DFT results

| Compound | Symmetry | Functional | Remark | Formation energy referenced to the I-42d phases of MgHfPt2Sb2 and MgHfPt2As2 [meV/atom] |
|---|---|---|---|---|
| Mg2Hf2Pt4Sb3As | C2 | optB88-vdW | doubtful: it includes the strain energy of another functional's geometry | 10.61 |
| MgHfPt2SbAs | Fdd2, no. 43 | PBEsol | - | 15.26 |